single palladium atom on the (211) face of tungsten; PBEsol (remark: the same calculation in r2SCAN+rVV10 missed its lab check on metal adatoms); energy change on adsorbing an isolated atom on the surface (negative if bound) -5.338 eV
single iron atom on the (111) face of copper; r²SCAN+rVV10 (remark: this method missed its lab check on metal adatoms); energy change on adsorbing an isolated atom on the surface (negative if bound) -3.021 eV
single hafnium atom on the (0001) face of ruthenium; r²SCAN+rVV10 (remark: this method missed its lab check on metal adatoms); energy change on adsorbing an isolated atom on the surface (negative if bound) -7.511 eV
a single Sn adatom on Mo(110); RPBE (remark: the same calculation in r2SCAN+rVV10 missed its lab check on metal adatoms); energy change on adsorbing an isolated atom on the surface (negative if bound) -3.858 eV